HSE06@PBE run on BPO4 (boron phosphate) (I222, #23) finished: theoretical energy gap = 8.0 eV
DFT (LDA) run on ScGe2SbS5 (P3m1, #156) finished: theoretical energy gap = 0.8 eV
PBE0@PBE run on Hf2GeSiO8 (I-4m2) finished: theoretical energy gap = 7.6 eV
DFT-PBE run on cubic perovskite CaMoO3 (Pm-3m) finished: theoretical energy gap = 0.0 eV